Calculated properties

Crystal; Space group; System; Functional; Result
monoclinic V2S5; P2_1/m, #11; under biaxial strain of +0.5% in the (001) plane; r2SCAN+D3(BJ); "E_strain 0.356 meV atom⁻¹; mean in-plane stress σ∥ (positive = tensile) 0.549 GPa"
orthorhombic PdKRbBr4; Pmmm, #47; shear strain of +3.38% between the [001] and [100] directions; r2SCAN meta-GGA; "E_strain 0.856 meV atom⁻¹; shear stress τ 0.227 GPa"
rhombohedral NiBaF6; R-3m, #166; -1% [1-100] uniaxial strain; optB88-vdW; "E_strain 0.438 meV atom⁻¹; uniaxial stress σ (positive in tension) -0.994 GPa"
BSi2As; I-42d; +1.5% biaxial strain in the (001) plane; DFT (PBEsol); "E_strain 4.705 meV atom⁻¹; mean in-plane stress σ∥ (positive = tensile) 3.065 GPa"
tetragonal GeSi3; P-4m2, #115; shear strain of +1.5% between the [100] and [001] directions; Tersoff (force field); "E_strain 1.002 meV atom⁻¹; shear stress τ 1.049 GPa"
trigonal Ga2AsSb; P3m1, #156; +2.4% [11-20] uniaxial strain, lateral dimensions fixed; HSE06 hybrid DFT; "E_strain 5.452 meV atom⁻¹; uniaxial stress σ (positive in tension) 2.705 GPa"
rhombohedral NbSc2LiO6; R3, #146; +4.5% equibiaxial strain in (0001), other strain components zero; DFT-LDA; "E_strain 47.05 meV atom⁻¹; mean in-plane stress σ∥ (positive = tensile) 13.90 GPa"
MoPt2-type Pt2V; -; -2.25% equibiaxial strain in (010), other strain components zero; MEAM (force field); "E_strain 31.40 meV atom⁻¹; mean in-plane stress σ∥ (positive = tensile) -16.37 GPa"